Calculated properties

Compound	Space group	System	Theory	Remark	Result
Hf3Zr2Se6Te4	P3m1	vanadium incorporated on the Zr sublattice (site 1 of 2), 1-in-6 replacement	r2SCAN+D3(BJ)	-	a-axis length 3.817 Å; c-axis lattice parameter 32.26 Å; average distance from the dopant site to its 6 nearest neighbors 2.690 Å; relative change in mean atomic volume -1.075 %
Ni5Cu3In4	P2/m	-	DFT (r2SCAN)	-	a-axis length 5.280 Å; unit-cell parameter b 4.039 Å; c-axis lattice parameter 7.933 Å
SrAl	-	film with its surfaces parallel to the (10-10) planes, around 12 Å in thickness	HISS+SOC	-	WF 2.67 eV
BaMg2Sb2	I4/mmm	-	r2SCANh	-	calculated maximum gap around the Fermi energy 1.010 eV; calculated gap between the highest occupied and lowest unoccupied levels 1.010 eV
LaScTiIr2	I-4m2	-	TM	doubtful: it includes the strain energy of another functional's geometry	ΔH_f -0.63 eV per atom
ScZrSe3	P-6c2	-	mBEEF	-	density of states N(E) averaged over approximately E_F ± 0.4 eV 0.274 states/eV per atom
YZrGe	-	film with its surfaces parallel to the (100) planes, thickness t ≈ 8 Å (ordered-cell indices)	HISS	-	calculated band-gap energy 0.00 eV
YScAs2O8	I-4m2	neutral As-on-Sc antisite, 48-atom cell, from the pure elements	DFT (LDA)	doubtful: it includes the strain energy of another functional's geometry	E_f 8.05 eV
Ta3NbV	C2/m	W incorporated on the Ta sublattice (next to 2 Nb, 8 Ta and 4 V), with 8.33% tungsten	vdW-DF2	doubtful: the k-mesh, or the interpolation on it, may be too coarse	density of states N(E) averaged over approximately E_F ± 0.4 eV 1.359 states/eV per atom
ZnN6	C2	neutral N monovacancy (site 6 of 8), simulation box of 42 atoms	DFT (PBEsol)	-	total spin moment per cell 1 μB; maximum atom-resolved spin moment 0.169 μB
Pb2AuI7	P-1	(1 0 0)-oriented surface, 12.9 Å thick film	hybrid DFT (HSE06)	-	calculated minimum vertical band gap 1.755 eV
ScFe4Ga	F-43m	Hf incorporated on the Sc sublattice, 1-in-4 replacement	DFT (PBEsol)	-	density of states N(E) averaged over approximately E_F ± 0.4 eV 0.816 states/eV per atom; spin polarisation near the Fermi level -6.14 %; total spin moment per cell 23.92 μB; maximum atom-resolved spin moment 1.660 μB
BaCu2O2	I4_1/amd	Ni incorporated on the Cu sublattice, 1-in-12 replacement	DFT (r2SCAN)	-	total spin moment per cell 1 μB; maximum atom-resolved spin moment 0.888 μB
PbTi3O7	P2_1/m	Sb incorporated on the Pb sublattice, 1-in-4 replacement	DFT (r2SCAN)	-	a-axis length 6.574 Å; unit-cell parameter b 3.801 Å; c-axis lattice parameter 10.73 Å; average distance from the dopant site to its 5 nearest neighbors 2.276 Å; relative change in mean atomic volume -0.813 %
FrAu3Se2	P-3m1	-	hybrid DFT (HSE06)	-	calculated maximum gap around the Fermi energy 2.827 eV; calculated gap between the highest occupied and lowest unoccupied levels 2.827 eV
PtPdSi2	Pmc2_1	-	DFT (LDA)	-	density of states N(E) averaged over approximately E_F ± 0.2 eV 0.249 states/eV per atom
MoFe2Al	Fm-3m	(1 1 0)-oriented surface, 6.1 Å thick film	PBEsol+DMFT	not the ground state	largest paramagnetic-state d-shell local moment at long times 0.516 μB; largest instantaneous d-shell magnetic moment 1.871 μB; quasiparticle mass enhancement 1.555
BaMgAg2In	I-4m2	-	DFT (r2SCAN)	-	mean atomic volume 26.6 Å³ per atom
MgAc2O4	I4/mmm	neutral Ac monovacancy, supercell size: 35 atoms, reference: pure elements	MACE-MPA-0 (machine-learned potential)	-	E_f 8.59 eV
InAlS2	I4/mcm	(1 0 0)-oriented surface, 7.8 Å thick film	DFT (r2SCAN)	-	electron affinity χ 4.99 eV
ZnCd3SSe2Te	Amm2	-	hybrid DFT (HSE06)	doubtful: it includes the strain energy of another functional's geometry	mixing energy relative to Cd4SSe2Te and Zn4SSe2Te in the Amm2 structure 41.63 meV per atom
Rh3CuZn2	Cmmm	(0 1 0)-oriented surface, 18.9 Å thick film	DFT (r2SCAN)	-	average nearest-neighbour interatomic distance 2.557 Å; film thickness measured between the outermost atomic centers 17.05 Å; min. internuclear distance 2.526 Å
Ta3Mo	P-1	neutral Ta vacancy (site 3 of 3), 32-atom cell, Ta-rich	AM05	doubtful: it includes the strain energy of another functional's geometry	E_f 3.92 eV
Zr4PtGa3	Pmm2	neutral Ga antisite on the Pt site, supercell size: 32 atoms, reference: pure elements	hybrid DFT (HSE06)	doubtful: it includes the strain energy of another functional's geometry	E_f 1.01 eV